First-principles data

r2SCAN+rVV10 predicts that the (010) surface of barium cobaltite (Cmcm, #63) (9.6-Å-thick slab) has an E_vac − E_VBM of 3.84 eV.